Calculations on cubic aluminum indium arsenide Al₃InAs₄ (P4̄3m) (+1% uniaxial strain along [110]) with DFT (PBE) yield a min. optical phonon freq. at Γ (imag. as negative) of 68.76 cm^-1.
Calculations on In2Ga2S3Se (Pm) with PET-MAD-S 1.6 (machine-learned potential) yield a min. optical phonon freq. at Γ (imag. as negative) of 52.86 cm^-1.
With PET-MAD-S 1.6 (machine-learned potential), we obtain for orthorhombic CsInBrF₂ (Imm2) a min. optical phonon freq. at Γ (imag. as negative) of -34.46 cm^-1.
Calculations on a sheet of stannic selenide (+1.2% uniaxial strain in its plane, at right angles to a shortest lattice vector) with DFT (PBE) yield a min. optical phonon freq. at Γ (imag. as negative) of 103.2 cm^-1.
Calculations on AlB2-type HfB2 (P6/mmm) with MACE-MPA-0 (machine-learned potential) yield a min. optical phonon freq. at Γ (imag. as negative) of 363.6 cm^-1.
Calculations on trigonal Ga₄TeSeS₂ (P3m1) with DFT-LDA yield a min. optical phonon freq. at Γ (imag. as negative) of 15.80 cm^-1.
Calculations on rhombohedral Al₂PSb (R3m) with PET-MAD-S 1.6 (machine-learned potential) yield a min. optical phonon freq. at Γ (imag. as negative) of 74.86 cm^-1.
With SevenNet-0 (machine-learned potential), we obtain for hexagonal close-packed elemental rhodium a min. optical phonon freq. at Γ (imag. as negative) of 87.55 cm^-1.
With MACE-MPA-0 (machine-learned potential), we obtain for tetragonal La₂HgGeO₆ (P4/mmm) a min. optical phonon freq. at Γ (imag. as negative) of -237.1 cm^-1.
Calculations on TaNbAsP (Imm2) with PET-MAD-S 1.6 (machine-learned potential) yield a min. optical phonon freq. at Γ (imag. as negative) of 140.8 cm^-1.
Calculations on tetragonal SnSi₄C₅ (I4̄m2) (at 5 GPa) with DFT (PBEsol) yield a min. optical phonon freq. at Γ (imag. as negative) of 138.7 cm^-1.
With GFN1-xTB (tight binding), we obtain for Ge9Sn (R3m) a min. optical phonon freq. at Γ (imag. as negative) of 30.55 cm^-1.